Simulation summary

Compound, System, Method, Result
layered hexagonal (held flat) GaN with Zn on 16.7% of the cation sites and Si on 16.7% of the cation sites, "clamped to the wurtzite phase's (0001) plane at +2% biaxial strain, one quasi-random Ga32Zn8Si8N48 cell", r2SCAN+rVV10, mean Bader charge of Ga 1.70 e; mean Bader charge of Zn 1.14 e; mean Bader charge of Si 3.13 e; mean Bader charge of N -1.84 e
rock salt GaN with Be on 4.17% of the cation sites and Sn on 4.17% of the cation sites, "stress-free, one quasi-random Ga44Be2Sn2N48 cell", r2SCAN+rVV10, mean Bader charge of Ga 1.76 e; mean Bader charge of Sn 2.26 e; mean Bader charge of Be 1.73 e; mean Bader charge of N -1.78 e
wurtzite-structure GaN containing 8.33 at.% beryllium and 8.33 at.% hafnium relative to total cations, "cell and ions relaxed to zero stress, single Ga40Be4Hf4N48 SQS cell", r2SCAN+rVV10, mean Bader charge of Ga 1.66 e; mean Bader charge of Be 1.73 e; mean Bader charge of Hf 2.32 e; mean Bader charge of N -1.72 e